Simulation summary

compound	case	functional	remark	O–Si bond length [angstrom]	substrate–adsorbate bond distance d(O–Sn) [angstrom]
α-cristobalite SiO₂(101) surface with 4.9 single silanol groups per nm²	surface O atom (bonded to Si, and to Sn of the adsorbate; 0.3 Å below the adsorbate-free surface's top heavy atom) beside the adsorbed product of the step O-SnMe(NMe2)2* + O3 → O-Sn(NMe2)2(OOOMe)* (earlier: SnMe(NMe2)3 binds at O-H and loses NMe2 as HNMe2), adsorbate coverage of 0.61 per nm²	r2SCAN+rVV10	the product may have lower forms	1.60	1.95